DFT results

YSc4N5 in C2/m, No. 12 by r²SCAN => formation energy -2.1 eV per atom
GeSiO4 in Cmmm, No. 65 by LDA => formation energy -2.5 eV per atom
Pb2TiRuO6 in P4/mmm by GGA-PBEsol (remark: doubtful: it includes the strain energy of another functional's geometry) => formation energy -1.7 eV per atom
Ba2TiRuO6 in P4/mmm, No. 123 by GGA-PBEsol (remark: doubtful: it includes the strain energy of another functional's geometry) => formation energy -2.5 eV per atom
AgCrVO4 in Cmcm, No. 63 by PBE+U => formation energy -1.8 eV per atom
HfZrNb2O8 in Amm2, No. 38 by MACE-MPA-0 (machine-learned potential) => formation energy -3.0 eV per atom
In2GaP2As in Imm2, No. 44 by PBEsol+D3 => formation energy -0.3 eV per atom
SnPbTi2O6 in P4mm, No. 99 by MACE-MPA-0 (machine-learned potential) => formation energy -2.5 eV per atom